Simulation summary

| compound | symmetry | method | remark | net spin moment [μB per atom] |
|---|---|---|---|---|
| Ti<sub>3</sub>Zn | No. 194 | DFT (r2SCAN) | the magnetic order is undecided | 0.25 |
| Li<sub>2</sub>ZnSiS<sub>4</sub> | No. 33 | DFT (r2SCAN) | - | 0.00 |
| Ba<sub>4</sub>SrHf<sub>5</sub>O<sub>15</sub> | No. 166 | DFT (r2SCAN) | - | 0.00 |
| strontium hexagallate (SrGa<sub>12</sub>O<sub>19</sub>) | No. 194 | DFT (r2SCAN) | - | 0.00 |
| Zr6RuBi2 | P-62m | DFT (r2SCAN) | - | 0.00 |
| BaSnAs<sub>2</sub> | No. 140 | r2SCAN+rVV10 | - | 0.00 |
| MgV<sub>3</sub>O<sub>8</sub> | No. 14 | r2SCAN+U | the magnetic order is undecided | 0.08 |
| Cu8Si | Cmcm | r2SCAN+rVV10 | - | 0.00 |
| Hf<sub>3</sub>Nb<sub>2</sub>Al<sub>3</sub> | No. 193 | DFT-PBEsol | - | 0.00 |
| CaMnZr<sub>2</sub>O<sub>6</sub> | No. 146 | r2SCAN+U | - | 0.00 |
| V6O11 | P-1 | r2SCAN+rVV10 | - | 0.47 |
| In12V(PF6)11F6 | P-3m1 | DFT (r2SCAN) | - | 0.00 |
| Y16Bi15CoO48 | P1 | DFT (r2SCAN) | the magnetic order is undecided | 0.05 |
| calcium tantalum oxynitride (CaTaO<sub>2</sub>N) | No. 62 | hybrid DFT (HSE06) | - | 0.00 |
| Zr<sub>3</sub>AlN | No. 63 | DFT-PBEsol | - | 0.00 |
| Ta<sub>4</sub>Ni<sub>3</sub> | No. 191 | DFT-PBEsol | - | 0.00 |